First-principles data

TiNb$_4$C$_4$ (space group #87), neutral Nb on the Ti site ($\mathrm{Nb_{Ti}}$), 36 atoms per supercell by PBEsol -> density of states within about 0.4 eV of the Fermi level 0.433 states/eV per atom